{"compound": "ZnK3F6", "space_group": "P-1, no. 2", "system": "biaxially strained by +1.5% in the (001) plane", "method": "r2SCAN", "remark": "doubtful: a missing or small moment may come from starting with too little spin, or none", "computed band gap [eV]": 0.0}